Calculated properties

When Co4NaSe4 (Cmmm) is calculated with r2SCAN meta-GGA, the magnetization M is 0.00 μB/atom.
We ran DFT (PBE) on Nd2SrSe4 (I-42d) (remark: 4f moments left out) and found that its magnetization M is 0.00 μB/atom.
When BaCs3Br5 (C2/c) is calculated with r²SCAN+rVV10, the magnetization M is 0.00 μB/atom.
When Ag2TlAsSe4 (I-42m) is calculated with r²SCAN+rVV10, the magnetization M is 0.00 μB/atom.
When MnTaO4 (P2/c) is calculated with DFT (PBE), the magnetization M is 0.00 μB/atom.
When Cs3SbSe4 (I-43m) is calculated with r²SCAN+rVV10, the magnetization M is 0.00 μB/atom.
We ran r2SCAN meta-GGA on YSe2 (P2_1/c) and found that its magnetization M is 0.00 μB/atom.
When Co2Si (Pnma) is calculated with DFT (PBEsol) (remark: the magnetic order is undecided), the magnetization M is 0.14 μB/atom.
We ran HSE06 hybrid DFT on Ba2PbZrO5 (Imm2) and found that its magnetization M is 0.00 μB/atom.
When KCoSnO4 (P2/c) is calculated with r²SCAN+U, the magnetization M is 0.00 μB/atom.
When Hg2BiTlS4 (P2/c) is calculated with r²SCAN+rVV10, the magnetization M is 0.00 μB/atom.
We ran r2SCAN meta-GGA on Al5Au2CuLa2 (Ibam) and found that its magnetization M is 0.00 μB/atom.
When ScO2H2Br (C2/c) is calculated with r²SCAN+rVV10, the magnetization M is 0.00 μB/atom.
When CoPSe (Pca21) is calculated with r²SCAN+rVV10, the magnetization M is 0.00 μB/atom.
When ReOCN (P31m) is calculated with r2SCAN meta-GGA, the magnetization M is 0.00 μB/atom.
When Cu2NdSi2 (I4/mmm) is calculated with r2SCAN meta-GGA (remark: 4f moments left out), the magnetization M is 0.00 μB/atom.
When CaSr2TeO6 (C2/m) is calculated with r2SCAN meta-GGA, the magnetization M is 0.00 μB/atom.
When Mg4Rb3Sb5O18 (P321) is calculated with r²SCAN+rVV10, the magnetization M is 0.00 μB/atom.
When Al8Au4Ca (I4/mmm) is calculated with r2SCAN meta-GGA, the magnetization M is 0.00 μB/atom.
When FeSiO3 (P-1) is calculated with r²SCAN+U, the magnetization M is 0.00 μB/atom.
We ran DFT (PBE) on CuS (Pmmn) and found that its magnetization M is 0.00 μB/atom.
We ran r2SCAN meta-GGA on Pu3Cs4O12 (C2/m) and found that its magnetization M is 0.00 μB/atom.
We ran r²SCAN+rVV10 on Rh2KSiP (Pnma) and found that its magnetization M is 0.00 μB/atom.
When GaHg2TlSe4 (P-42_1c) is calculated with r2SCAN meta-GGA, the magnetization M is 0.00 μB/atom.